DFT results

When KCdF3 (Pm-3m) (on the lattice of KZnF3) is calculated with r2SCAN, the G_VRH is 31.64 GPa, the isotropic Young's modulus in the Voigt–Reuss–Hill (VRH) scheme is 89.97 GPa, the elastic stiffness c11 is 374.0 GPa, the elastic stiffness c12 is 100.3 GPa and the elastic stiffness c44 is 3.82 GPa.
When an ultrathin sheet of molybdenum(IV) selenide (ε_biax = +0.75% in plane) is calculated with HSE06@PBE, the E_vac − E_VBM is 5.46 eV.
We ran r2SCAN+rVV10 on an ultrathin sheet of ordered GeSe0.5Te0.5 (uniaxially strained in-plane by -2%, normal to a shortest lattice vector) (remark: doubtful: two programs disagree under rev-vdW-DF2) and found that its longest Te bond length in the first coordination shell is 3.451 Å.
We ran PW91 on SnInAu (Cm) ((001) in-plane biaxial strain of +3%, no out-of-plane cell relaxation) and found that its density of states within about 0.2 eV of the Fermi energy is 0.344 states/eV per atom.